Formula & Case & Method & Remark & Isotropic hyperfine parameter a for ²⁷Al [MHz] & Axial part b of the aluminum-27 hyperfine interaction (A∥ = A$_{iso}$ + 2b) [MHz] \\
\hline
wurtzite aluminium nitride & Zr-Zr pair (Zr$_{Al}$–Zr$_{Al}$), charge -1, spin 1/2, about Cs symmetry, nucleus: Al with 4 N at 1.87 to 1.89 Å, 2.82 Å from the atom with the most spin, mean of 2 alike & PBEsol on HSE06 geometries & the isotropic part lacks core polarization & 5.33 & 1.90 \\